Simulation summary

formula; space group; case; theory; remark; surface energy [J/m2]
K5CuO2(O2); Cc; (311) surface; r2SCAN+U; may be polar; 0.37
zinc-blende InSb; F-43m; (100) surface; r2SCAN+rVV10; -; 0.67
TlBa2NbO6(3-1-21) surface; No. 148; -; DFT (r2SCAN); -; 1.05
K5InS4(110) surface; No. 61; -; r2SCAN+rVV10; perhaps lowered by a distortion; 0.35